Simulation summary

crystal, space group, method, remark, ΔH_mix relative to Li2O (P42/mnm) and Ag2O (P42/mnm) [meV atom⁻¹]
LiAgO, "Cmmm, #65", RPA@r2SCAN, doubtful: the cell and its end members may not have kept one structure, -4.611